| Crystal | Method | Result |
|---|---|---|
| C diffusion step along O-Si⁴⁺-O (site 126, θ(Si-O-Si) = 162°, 131°) in a strained amorphous SiO₂ network (ε = +1.0%) with a VO defect | HSE06 (CP2K, on relaxed structures, arrangements: 3) | formation energy relative to the atom in crystalline Si 3.67 eV; energy change in the hop -0.904 eV |
| chemisorbed oxygen on W(110) dosed at 250 K with 10 L of O₂ | kinetic Monte Carlo on the mean of r2SCAN and BEEF-vdW | oxygen coverage 0.74 ML |
| 3-fold supercell of the Σ11(113) grain boundary in iridium with sulfur replacing the host atom at the most spacious site | PET-MAD (a learned potential) | segregation energy per defect -0.445 eV; excess volume 0.551 Å |
| substitutional Sb on Si site 2 (5 Ti and 2 Si neighbors) in the film of the amorphous Ti₀.₅₀Si₀.₅₀/Si contact (sample 4) | PET-MAD (a learned potential, unrelaxed) | segregation energy from the bulk -0.959 eV |
| B migration along Si²⁺–O–Si⁴⁺ at a rough Si(001)/SiO₂ interface under +0.4% strain (across 27, ∠Si–O–Si = 160°) | PET-MAD (a learned potential) | energy change in the hop 1.00 eV; migration barrier 1.51 eV |
| substitutional Sb on Si site 1 (1 Ge and 3 Si neighbours) in plane 5 of the a-Ti₀.₅₀(Si,Ge)0.50/Si₀.₅Ge₀.₅ contact (wide sample 2) | DFT (r2SCAN) | volume added by the dopant 8.45 Å³; energy left once the dopant is taken out 0.00062 eV; volume change left once the dopant is taken out, in size 0.032 Å³ |
| Ru (112̄3) GB with S_i (site 2) + V_Ru (loose site) | LDA (CP2K, on a learned potential's structure, transmission mesh ang: 180) | specific resistance 0.8821 fΩ m² |
| O on Zr(0001) | HSE06 (our DFT code) | O adsorption energy at 1/4 ML -6.21 eV; O adsorption energy from 1/4 to 1/2 ML -6.09 eV; O adsorption energy from 1/2 to 1 ML -5.42 eV |